Crystal & Symmetry & Case & Method & Remark & Result \\
\hline
Al at the Σ11 (113)[1-10] symmetric tilt grain boundary of fcc Ir & - & on an Ir site at a distance of 1.3 Å from the grain boundary plane, 1 solute atom per 0.86 nm² of boundary & r2SCAN & this method missed its lab check & segregation energy from a substitutional site in bulk Ir (negative if bound) -0.21 eV \\
α-cristobalite SiO2(101) with 4.9 Q³ silanols/nm² & - & C atom (in C6H6N; bonded to N and 2 C) of the adsorbed product of the step OH* + aniline → NHPh* + H2O, areal coverage of 0.61 per square nanometer & PBEsol ΔSCF on r2SCAN+rVV10 geometries & not checked against measurements; the product may have lower forms & core-level C 1s binding-energy shift (relative to C bonded to N and 2 C in gaseous aniline) 0.04 eV \\
Si(100)-(2×1), with one H on each dimer atom & - & etch step F2(g) → 2 F (together on a further Si), with the surface's Si-Si and Si-H parted (the first reaction of F2 near the Si-Si dimer bond of (*Si)2(*SiH)SiF), 1.18 nm² cell & transition-state theory on RPBE//r2SCAN+rVV10 & r2SCAN+rVV10 missed its lab check on barriers; another bond may react more easily; the saddle may be that of another motion & log10 of the rate of crossing the barrier in s⁻¹ (from the gas at 1 Torr, per free site, 25 °C) 1.6; log10 of the rate of crossing the barrier in s⁻¹ (from the gas at 1 Torr, per free site, 250 °C) 2.5; log10 of the rate of crossing the barrier in s⁻¹ (from the gas at 1 Torr, per free site, 600 °C) 3.2 \\
phosphosilicate glass with one P to eight Si (modelled as Si32P4O74) & - & one NO molecule, at one cell's bottleneck, in a ring of 9 Si, 1 P and 10 O atoms, centred 2.04 Å from the nearest atom of the undisturbed glass, closest contact N to O 2.55 Å & PBE0-D3(BJ) on r2SCAN+rVV10 geometries & not checked against measurements; the glass is a bond-switching model; the search can miss sites where the gas takes an electron or reacts & barrier to permeation (highest point of the easiest path through the glass, relative to the free gas) 0.66 eV; barrier to diffusion (highest point of the easiest path through the glass, relative to the lowest site) 0.90 eV \\
MeOH adsorbed on bare monoclinic HfO2(-111) & - & coverage 0.76 per nm², intact & r2SCAN+rVV10 & - & net Bader charge on the adsorbate -0.01 e; vacuum level shift on adsorption -0.36 eV \\
wurtzite ZnO & P63mc & Ga on Zn's site next to Mg on Zn's site, charge +1, atom: Mg with 4 O at 1.95 to 2.00 Å, part of the defect & r2SCAN ΔSCF & such values missed their lab check, which had only other elements; the frozen core may make Mg's shifts 10 to 20% too large & core-level Mg 2p binding-energy shift (relative to Mg on Zn's site at charge 0) 0.57 eV; initial-state part of the Mg 2p shift (relative to Mg on Zn's site at charge 0) 0.56 eV; final-state (screening) part of the Mg 2p shift (relative to Mg on Zn's site at charge 0) 0.01 eV \\
the reaction CH3CCH2* → CH3CCH* + H* on W(110) & - & - & harmonic transition-state theory on rev-vdW-DF2 & this method missed its lab check on barriers; the saddle is mainly another motion than the bond's breaking & log10 of the forward rate constant in s⁻¹ (200 °C) 12.6; log10 of the forward rate constant in s⁻¹ (300 °C) 12.6; log10 of the forward rate constant in s⁻¹ (400 °C) 12.7; log10 of the backward rate constant in s⁻¹ (300 °C, per site at unit coverages) 0.0 \\
monoclinic O2Zr & - & complex of hydrogen in an interstitial position and nitrogen on the oxygen site, charge +2, at a 3-fold site of O, C1 symmetry, local vibrational mode: the 2nd highest of 3, a bend or wag of H across its bond to N & HSE06 at r2SCAN's lattice & - & harmonic wavenumber 1480 cm-1 \\
the aqueous cleavage of the Si-N bond of Si(NH2)(OH)2-NHSiH3 (a cluster model of silicon nitride) by water (helped by H3PO4) & - & 3 further explicit waters, etchant at 1 mol/L, associative path & ωB97M-V/SMD//B3LYP-D4 & this method missed its lab check & electronic energy of the third intermediate relative to the separated reactants (adduct) -114.5 kJ/mol; electronic energy of the fourth transition state relative to the separated reactants (Si-N breaks) -85.7 kJ/mol; electronic energy of the product complex relative to the separated reactants -127.7 kJ/mol \\
Mg–V pair (neutral atoms, isolated) & - & lowest electronic state found, classical scattering, repulsive part of the potential, vs. center-of-mass energy & scalar-relativistic MP2 & not checked against measurements; less sure, as one determinant describes the pair poorly & momentum-transfer cross section (at 100 eV) 3.03 Å²; momentum-transfer cross section (at 300 eV) 1.63 Å²; momentum-transfer cross section (at 1000 eV) 0.729 Å²; momentum-transfer cross section (at 3000 eV) 0.327 Å² \\
the transition state of the gas-phase reaction MoOCl4 + cyclo[OSiH2OSiH2OSiH2OSiH2] → MoO(OSiH2OSiH2OSiH2OSiH2Cl)Cl3 & - & singlet path; second reactant: a molecular model of a siloxane ring of four Si; surface modeled: silica & ωB97X-D3(BJ) & - & Si-Cl distance (forming bond) 2.27 Å; Si-Cl Mayer bond order (forming bond) 0.73 \\
(Ga, Ta) co-doped anatase TiO2 (1 Ga_Ti + 1 Ta_Ti in 16 f.u.) & - & stress-free orthorhombic cell (Pmm2), most stable ordering examined & r2SCAN+rVV10 & not checked against measurements & share of O in the valence band edge 0.97; share of Ti in the conduction band edge 0.97 \\
amorphous InGaZnO4 quenched at 3 K/ps & - & In atom (bonded to 6 O; 3.78 Å from the defect) at interstitial H (charge -1; as H on metal; nearest metals In at 1.8 Å, Ga at 1.9 Å, Ga at 2.5 Å, Ga at 2.8 Å and In at 3.8 Å) & LAK on r2SCAN geometries & such values missed their lab check, which had only other elements; a learned potential made the glass; usually not the lowest form at this charge; includes a lasting rearrangement of the glass & quadrupole coupling C_Q of ¹¹⁵In -93 MHz \\
zinc-blende Ge0.5Si0.5 & - & argon in an interstitial position & r2SCAN with HSE06 band edges & a lower state may be missing & only stable charge 0.00 e \\
parallel-stacked 3-layer MoSe2 with an AbA BcB AbA sequence & - & stacking listed bottom to top, anions in uppercase, symmetric dual-gate doping, electronic temperature 300 K, fixed atomic positions & rev-vdW-DF2 & not checked against measurements; rough if the carriers fill a light pocket & Fermi level minus the valence band maximum with 3×10¹³ holes per cm² -63 meV; Fermi level minus the valence band maximum with 1×10¹³ holes per cm² -7 meV; Fermi level minus the valence band maximum with 0.3×10¹³ holes per cm² 33 meV; Fermi level minus the conduction band minimum with 0.3×10¹³ electrons per cm² -70 meV; Fermi level minus the conduction band minimum with 1×10¹³ electrons per cm² -37 meV; Fermi level minus the conduction band minimum with 3×10¹³ electrons per cm² -3 meV \\
H2O* + F* → HF* + OH* on Mo(111) & - & - & harmonic transition-state theory on rev-vdW-DF2 & this method missed its lab check on barriers; a lower minimum lies just before the saddle & log10 of the forward rate constant in s⁻¹ (200 °C, per site at unit coverages) 6.4; log10 of the forward rate constant in s⁻¹ (300 °C, per site at unit coverages) 7.4; log10 of the forward rate constant in s⁻¹ (400 °C, per site at unit coverages) 8.1 \\
tetragonal (P42/nmc) Hf0.5Zr0.5O2 with Ga on 3.12% of the cation sites and Ta on 3.12% of the cation sites & - & stress-free, one quasi-random Hf15Zr15GaTaO64 cell & PBEsol & not checked against measurements & shortest edge of the pseudocubic cell 5.053 Å; middle edge of the pseudocubic cell 5.053 Å; longest edge of the pseudocubic cell 5.182 Å \\
interstitial molecular O2 in amorphous indium gallium oxide (In:Ga = 1:1) & - & site beside a cavity, triplet O2 when q = 0, no metal–O bond at either end & HISS & a learned potential made the glass; not checked against measurements, and a related check on crystals missed; one site in one model & transition level below conduction band (0/-2) 1.24 eV; transition level below conduction band (0/-1) 1.43 eV; transition level below conduction band (-1/-2) 1.05 eV \\
amorphous In-Ga-Zn oxide (In:Ga:Zn = 4:2:3) & - & Ga atom (bonded to 5 O; 3.45 Å from the defect) at an O vacancy holding two H (charge +2; as one H on metal and a hydroxyl; the missing O was bonded to 3 In; nearest metals In at 2.0 Å, In at 2.2 Å, In at 2.2 Å, Ga at 3.0 Å and Zn at 3.1 Å) & LAK on r2SCAN geometries & such values missed their lab check; a learned potential made the glass & quadrupole coupling C_Q of ⁷¹Ga -8.8 MHz \\
gas-phase dissociative electron attachment e⁻ + Sn(tBu)(NMe2)2 → Sn(NMe2)2 + tBu⁻ & - & - & B2GP-PLYP-D3(BJ)//ωB97X-D3(BJ) & not checked against measurements & thermochemical threshold energy at 0 K 0.68 eV \\
zircon-type O4SiZr & - & indium on the zirconium site, each chemical potential set to the energy per atom of the pure element & rev-vdW-DF2 with HSE06 band edges & not checked against measurements & formation energy with Fermi level in mid gap 6.39 eV; most stable charge with Fermi level in mid gap -1 e \\
diamond-cubic Ge & Fd-3m & W on Ge's site, neutral, 2 unpaired electrons & PBEsol & from a small supercell, whose images affect the defect strongly & distance from W to Ge (the 4 nearest Ge) 2.46 Å \\
Al(CH3)F2(a) → AlF2(a) + CH3(a), IrAl(110), Al/Ir termination & - & - & RPBE//rev-vdW-DF2 & an earlier saddle may be higher; only an estimate, as no saddle converged & activation barrier from the adsorbed reactant 0.32 eV; energy of the transition state relative to the gas-phase reactant -0.98 eV \\
an isolated pair of neutral Na and Ti atoms & - & lowest electronic state found, relative to the separate atoms & scalar-relativistic Hartree-Fock & not checked against measurements & interaction energy (1.5 Å apart) 9.486 eV; interaction energy (1.6 Å apart) 6.955 eV; interaction energy (1.8 Å apart) 4.153 eV; interaction energy (2 Å apart) 2.770 eV; interaction energy (2.2 Å apart) 1.974 eV; interaction energy (2.4 Å apart) 1.422 eV \\
Si3Ge (space group P-4m2) with 4.17% of the Si atoms replaced by Bi (1.5×10²¹ cm⁻³) & - & ordered alloy, periodic array of neutral dopants, site beside 2 Si and 2 Ge, at the undoped r2SCAN lattice, site symmetry mm2, no spin-orbit coupling & LAK on r2SCAN geometries & the same calculation in HSE06 missed its lab check; another form is close in energy, and other methods may prefer it & calculated change in the band gap (undoped host with as many electrons in jellium) 0.001 eV \\
the gas-phase dissociation Ni(PMe3) → Ni + PMe3 & - & - & PBE0-D3(BJ)//ωB97X-D3(BJ) & not checked against measurements; the double hybrid and the other functionals disagree; a ground state's spin is unsure & bond dissociation energy at 0 K 1.06 eV \\
Al–Cl bond cleavage in Al(CH3CH(CH2)CH3)Cl* to give Al(CH3CH(CH2)CH3)* + Cl* on Al-terminated γ-TiAl(110) & - & - & rev-vdW-DF2 & this method missed its lab check & activation barrier from the adsorbed reactant 0.16 eV \\
the reaction CH3C(CH2)OH* + O* → CH3C(CH)OH* + OH* on Ru(0001) & - & - & rev-vdW-DF2 & - & C-H distance in the transition state (breaking bond) 1.49 Å; H-O distance in the transition state (forming bond) 1.29 Å; magnitude of the transition state's imaginary frequency (rigid slab) 1564 cm-1; net Bader charge on the adsorbate in the transition state -1.02 e; zero-point correction to the forward barrier -0.15 eV \\
gaseous BCl2(OSiH3) & - & name: dichloro(siloxy)borane & ωB97M-V//ωB97X-D3(BJ) & not checked against measurements; the ion is at best metastable & adiabatic electron affinity -0.09 eV; anion vertical detachment energy 1.58 eV \\
Ta3N5 & Cmcm & Sb on Ta's site, on the 8f site with 6 N neighbours at a mean 2.09 Å, with the pure elements as reservoirs & r2SCAN with HSE06 band edges & not checked against measurements & formation energy with Fermi level in mid gap 5.36 eV; most stable charge with Fermi level in mid gap 0.00 e \\
gaseous Si2Me6 & - & name: hexamethyldisilane & ωB97X-D3(BJ) & - & zero-point energy 6.084 eV \\
H⁺ dissociation from C4H14N3⁺ (the conjugate acid of C4H13N3) in aqueous medium & - & ligand, in any protonation state: diethylenetriamine & ωB97M-V/SMD//B3LYP-D4 with 12 explicit outer waters plus a DLPNO-CCSD(T) correction found without them & the method's mean absolute error on like measurements is 1.0 log units & pKa at 25 °C 9.9 \\